Computed values

Compound & Theory & Result \\
\hline
Ru7B3(11-20)/RbCl(110) interface & r2SCAN+rVV10 & shortest interfacial contact distance 2.46 Å; interfacial dipole 2.24 eV \\
Ti5Si4(100)/TiO2(110) (P42/mnm) interface & r2SCAN+rVV10 & shortest interfacial contact distance 1.98 Å; interfacial dipole -1.22 eV \\
Pm-3m RuAl(100) on Fm-3m NaCl(100) & r2SCAN+rVV10 & shortest interfacial contact distance 2.53 Å; interfacial dipole 1.77 eV \\
Fd-3m LaRu2(100) on Fm-3m CaS(100) & r2SCAN+rVV10 & shortest interfacial contact distance 2.37 Å; interfacial dipole 0.809 eV \\
Bi4Se3(0001)/SnO2(101) interface, fit 2 & r2SCAN+rVV10 & shortest interfacial contact distance 2.63 Å; interfacial dipole -1.51 eV \\
Fe(110)/GaF3(10-14) interface & r2SCAN+rVV10 & shortest interfacial contact distance 2.00 Å; interfacial dipole -2.79 eV \\
I4/mcm W5Si3(110) on F-43m CuI(110) & r2SCAN+rVV10 & shortest interfacial contact distance 2.33 Å; interfacial dipole 0.325 eV \\
PtCoO2(0001)/cubic ZnS(111)B interface, fit 2 & r2SCAN+rVV10 & shortest interfacial contact distance 2.32 Å; interfacial dipole -0.300 eV \\
PtSe2(0001)/KH(110) interface & r2SCAN+rVV10 & shortest interfacial contact distance 3.02 Å; interfacial dipole 1.38 eV \\
WN(10-12)/MgO(100) interface, fit 2 & r2SCAN+rVV10 & shortest interfacial contact distance 2.15 Å; interfacial dipole 1.96 eV \\
Pm-3m RuAl(110) on Pm-3m KZnF3(100) & r2SCAN+rVV10 & shortest interfacial contact distance 1.89 Å; interfacial dipole 0.170 eV \\
LaPd3(110)/cubic ZnS(110) interface & r2SCAN+rVV10 & shortest interfacial contact distance 2.34 Å; interfacial dipole -0.727 eV \\
Al(110)/BAsO4(100) interface & r2SCAN+rVV10 & shortest interfacial contact distance 1.74 Å; interfacial dipole -1.10 eV \\
PtSb(10-10)/NaH(100) interface & r2SCAN+rVV10 & shortest interfacial contact distance 3.13 Å; interfacial dipole 0.584 eV \\
TiN(100)/B6O(10-11) interface & r2SCAN+rVV10 & shortest interfacial contact distance 1.61 Å; interfacial dipole -2.76 eV \\
trigonal SiO2(01-11)/AlAsO4(01-12) interface & r2SCAN+rVV10 & shortest interfacial contact distance 1.59 Å \\